Calculated properties

amorphous In-Ga oxide (In:Ga = 1:2), O atom (bonded to 1 In and 2 Ga; 3.88 Å from the defect) at an O vacancy (charge +2; the missing O was bonded to 2 In and 1 Ga; nearest metals Ga at 2.1 Å, In at 2.4 Å, In at 2.7 Å, Ga at 3.0 Å and Ga at 3.4 Å); LAK on r²SCAN geometries (remark: such values missed their lab check; a learned potential made the glass); ¹⁷O quadrupole coupling constant (C_Q): -5.47 MHz